Formula & Space group & Theory & Result \\
\hline
La$_{2}$NiP$_{2}$ & P6$_{3}$/mmc & r2SCAN meta-GGA & bare Drude plasma energy 1.89 eV; lowest bare plasma energy over all polarisations 1.37 eV; energy of the lowest plasmon mode 15.03 eV; absorptance averaged over the solar spectrum in the opaque limit 60 %; T$_{vis}$ of a 10 nm film 35 %; hyperbolic window width 0.00 eV \\
SrLa2Rh4As4 & Pmmm & r2SCAN meta-GGA & bare Drude plasma energy 2.66 eV; lowest bare plasma energy over all polarisations 1.90 eV; energy of the lowest plasmon mode 14.47 eV; absorptance averaged over the solar spectrum in the opaque limit 50 %; T$_{vis}$ of a 10 nm film 30 %; hyperbolic window width 0.00 eV \\
Mg$_{3}$Rh$_{2}$CuIn$_{3}$ & P$\bar{6}$2m & r2SCAN meta-GGA & bare Drude plasma energy 5.00 eV; lowest bare plasma energy over all polarisations 4.67 eV; energy of the lowest plasmon mode 12.79 eV; −Re(ε)/Im(ε) at a wavelength of 633 nm 0.82; absorptance averaged over the solar spectrum in the opaque limit 30 %; T$_{vis}$ of a 10 nm film 29 % \\
Y$_{3}$Mg$_{7}$Pt$_{4}$ & C2/m & r2SCAN meta-GGA & bare Drude plasma energy 3.82 eV; lowest bare plasma energy over all polarisations 3.05 eV; energy of the lowest plasmon mode 12.36 eV; −Re(ε)/Im(ε) at a wavelength of 633 nm 0.72; absorptance averaged over the solar spectrum in the opaque limit 33 %; T$_{vis}$ of a 10 nm film 34 % \\
MgNi5Ga2 & I4/mmm & r2SCAN meta-GGA & bare Drude plasma energy 5.00 eV; lowest bare plasma energy over all polarisations 4.11 eV; energy of the lowest plasmon mode 16.11 eV; −Re(ε)/Im(ε) at a wavelength of 633 nm 0.35; absorptance averaged over the solar spectrum in the opaque limit 39 %; T$_{vis}$ of a 10 nm film 32 % \\
Mg$_{4}$Ni & Ibam & r2SCAN meta-GGA & bare Drude plasma energy 5.17 eV; lowest bare plasma energy over all polarisations 4.37 eV; energy of the lowest plasmon mode 10.75 eV; −Re(ε)/Im(ε) at a wavelength of 633 nm 0.86; absorptance averaged over the solar spectrum in the opaque limit 23 %; T$_{vis}$ of a 10 nm film 21 % \\
Pt$_{2}$AgSn & P4/mmm & r2SCAN meta-GGA & bare Drude plasma energy 6.16 eV; lowest bare plasma energy over all polarisations 5.22 eV; energy of the lowest plasmon mode 20.06 eV; −Re(ε)/Im(ε) at a wavelength of 633 nm 0.03; absorptance averaged over the solar spectrum in the opaque limit 41 %; T$_{vis}$ of a 10 nm film 26 % \\
Ca$_{5}$InGa$_{2}$ & I4/mcm & r2SCAN meta-GGA & bare Drude plasma energy 2.27 eV; lowest bare plasma energy over all polarisations 2.12 eV; energy of the lowest plasmon mode 10.88 eV; −Re(ε)/Im(ε) at a wavelength of 633 nm 0.23; absorptance averaged over the solar spectrum in the opaque limit 44 %; T$_{vis}$ of a 10 nm film 29 % \\